| Formula | Space group | Case | measured | Functional | Result |
|---|---|---|---|---|---|
| rutile (titania) | - | +0.75% biaxial strain in the (001) plane | - | DFT (PBE) | lowest optical phonon frequency at Γ (imaginary shown as negative) -119.6 cm-1 |
| trigonal Ge₇Sn | P3m1 | +3% biaxial strain in the (0001) plane | - | SevenNet-l3i5 (machine-learned potential) | lowest optical phonon frequency at Γ (imaginary shown as negative) 40.83 cm-1 |
| B2AsSb | P-4m2 | +1% biaxial strain in the (001) plane | - | r2SCAN meta-GGA | lowest optical phonon frequency at Γ (imaginary shown as negative) 161.2 cm-1 |
| rhombohedral Bi₂S₃ (bismuth(III) sulfide) | R-3m | +1.5% biaxial strain in the (0001) plane | - | rev-vdW-DF2 | lowest optical phonon frequency at Γ (imaginary shown as negative) 40.62 cm-1 |
| cubic WO₃ (tungsten(VI) oxide) | Pm-3m | -2% uniaxial strain along [001] | - | rev-vdW-DF2 | lowest optical phonon frequency at Γ (imaginary shown as negative) -290.1 cm-1 |
| rhombohedral PbCdSeTe | R3m | +0.8% uniaxial strain along [0001] | - | DFT (PBEsol) | lowest optical phonon frequency at Γ (imaginary shown as negative) 58.41 cm-1 |
| rhombohedral PbCdTe₂ | R-3m | - | - | PET-MAD-S 1.6 (machine-learned potential) | lowest optical phonon frequency at Γ (imaginary shown as negative) 29.41 cm-1 |
| triclinic Ge₆STe₅ | P1 | - | - | SevenNet-0 (machine-learned potential) | lowest optical phonon frequency at Γ (imaginary shown as negative) 41.50 cm-1 |
| orthorhombic TiSi (titanium monosilicide) | Cmmm | +4.5% biaxial strain in the (010) plane | - | PET-OMat-S (machine-learned potential) | lowest optical phonon frequency at Γ (imaginary shown as negative) 199.0 cm-1 |
| orthorhombic TiSiO₄ (titanium orthosilicate) | Cmmm | on the lattice of SnSiO4 | - | DFT-LDA | lowest optical phonon frequency at Γ (imaginary shown as negative) -110.2 cm-1 |
| trigonal Sn₃SeTe₂ | P-3m1 | - | - | DFT (PBEsol) | lowest optical phonon frequency at Γ (imaginary shown as negative) 27.49 cm-1 |
| monoclinic Sc₂Sb₂S₃Te₃ | C2/m | - | - | PBE+D3(BJ) | lowest optical phonon frequency at Γ (imaginary shown as negative) 54.25 cm-1 |
| rutile stannic oxide | P4₂/mnm | +1% biaxial strain in the (001) plane | - | DFT (PBE) | lowest optical phonon frequency at Γ (imaginary shown as negative) 117.1 cm-1 |
| ZnHgSeTe | Pmm2 | +1% biaxial strain in the (100) plane, other dimensions held | - | Stillinger-Weber (force field) | lowest optical phonon frequency at Γ (imaginary shown as negative) 79.14 cm-1 |
| trigonal Zr₄Mo₂ON | P-3m1 | - | - | PET-MAD-S 1.6 (machine-learned potential) | lowest optical phonon frequency at Γ (imaginary shown as negative) -83.48 cm-1 |
| GeZrO4 | Cmmm | - | - | DFT-LDA | lowest optical phonon frequency at Γ (imaginary shown as negative) 120.2 cm-1 |
| tetragonal In₂AlSb₃ | I-4m2 | +1% biaxial strain in the (001) plane | - | DFT (PBEsol) | lowest optical phonon frequency at Γ (imaginary shown as negative) 39.34 cm-1 |
| alpha-quartz SiO2 | P3221 | -1.5% uniaxial strain along [1-100] | unstrained SiO2 (quartz, P3121): refractive index = 1.553 (at 589.3 nm, 293 K); unstrained SiO2 (α-quartz, P3121): electronic permittivity = 2.4 | DFT (PBEsol) | lowest optical phonon frequency at Γ (imaginary shown as negative) 120.6 cm-1; ⟨ε_∞⟩ 2.498; mean long-wavelength refractive index 1.581 |
| AlGaP2 | P-4m2 | -2.25% uniaxial strain along [110], other dimensions held | - | GFN1-xTB (tight binding) | lowest optical phonon frequency at Γ (imaginary shown as negative) 102.0 cm-1 |
| NbCo6Ge6 | P6/mmm | - | - | MACE-MPA-0 (machine-learned potential) | lowest optical phonon frequency at Γ (imaginary shown as negative) -38.96 cm-1 |
| Al3P2As | P3m1 | +2.25% biaxial strain in the (10-10) plane, other dimensions held | - | PET-MAD-S 1.6 (machine-learned potential) | lowest optical phonon frequency at Γ (imaginary shown as negative) 82.33 cm-1 |
| trigonal Rb₂PtGe₂ | P-3m1 | - | - | DFT-LDA | lowest optical phonon frequency at Γ (imaginary shown as negative) 23.39 cm-1 |
| trigonal MgZn₂S₃ | P3m1 | - | - | DFT-LDA | lowest optical phonon frequency at Γ (imaginary shown as negative) 61.25 cm-1 |
| GeSi3 | R3m | +1.2% biaxial strain in the (0001) plane | - | DFT (PBEsol) | lowest optical phonon frequency at Γ (imaginary shown as negative) 89.27 cm-1 |